DFT results

r2SCAN run on VAgO2F2 [P21/m] finished: density = 4.84 g/cm³
r2SCAN+U+rVV10 run on RbVBr3 [P63/mmc] finished: density = 4.22 g/cm³
r2SCAN run on Sn2Fe2Sr [Pmmn] finished: density = 6.29 g/cm³
r2SCAN+rVV10 run on V2O5 [Cmcm] (remark: elastically unstable) finished: density = 3.09 g/cm³; vs measured: V2O5 (shcherbinaite, Pmmn): density 3.36 g/cm³ (synthetic)
r2SCAN run on TiCaSrO4 [I4mm] finished: density = 4.37 g/cm³
r2SCAN run on Sr2PtCu3Sn4 [P-4m2] finished: density = 7.67 g/cm³
r2SCAN+rVV10 run on SnSrS2 [Cm] finished: density = 4.29 g/cm³
r2SCAN run on Sn2In2La [Cmcm] finished: density = 7.35 g/cm³
r2SCAN run on AgSc2 [Cmcm] finished: density = 5.09 g/cm³
r2SCAN run on InZn2Pd2Ti [P-3m1] finished: density = 8.84 g/cm³
r2SCAN+rVV10 run on VZr2Te6 [C2/m] finished: density = 6.29 g/cm³
r2SCAN+rVV10 run on SnIn3S6 [P21/m] (remark: elastically unstable) finished: density = 5.04 g/cm³
r2SCAN run on NiMn3Ta2 [R-3m] finished: density = 11.6 g/cm³
r2SCAN run on SnCo2Sc5 [I4/mcm] finished: density = 4.68 g/cm³
r2SCAN+rVV10 run on AuBa3O [C2/m] finished: density = 5.86 g/cm³
r2SCAN run on Ni2CuZn6 [P-3m1] finished: density = 8.46 g/cm³
r2SCAN run on Sn4AgMg3Sr2 [P-4m2] finished: density = 5.05 g/cm³
r2SCAN+U run on MnBa3Sb2O9 [C2/c] finished: density = 6.40 g/cm³
r2SCAN+U run on Cs2Cu3CoF12 [P1] finished: density = 4.55 g/cm³
r2SCAN run on MgBa4SbO8 [Cmmm] finished: density = 6.09 g/cm³
r2SCAN run on Al12NiFe [Amm2] finished: density = 3.52 g/cm³
r2SCAN+rVV10 run on ordered K2.5Li0.5As [P63/mmc] (remark: elastically unstable) finished: density = 2.14 g/cm³
r2SCAN+U run on Mn5La4BaO15 [C2/m] finished: density = 6.71 g/cm³
r2SCAN+rVV10 run on Bi5In [Cmmm] finished: density = 10.4 g/cm³
r2SCAN run on Tm5Si3C [P63/mcm] finished: density = 8.33 g/cm³
r2SCAN run on Sn4CuNi3La2 [P-4m2] finished: density = 8.02 g/cm³
r2SCAN run on CaInNbO5 [C2/c] finished: density = 4.52 g/cm³
r2SCAN run on ZnPb2F6 [P42/ncm] finished: density = 7.76 g/cm³
r2SCAN run on LaBa2TeO6 [C2/m] finished: density = 6.33 g/cm³
r2SCAN run on Zn2Au4LaCa [P4/mmm] (remark: elastically unstable) finished: density = 10.9 g/cm³
r2SCAN+rVV10 run on Ti4CrTe8 [C2/m] finished: density = 6.23 g/cm³
r2SCAN run on Y2AgAu4Ga3 [P-4m2] finished: density = 10.7 g/cm³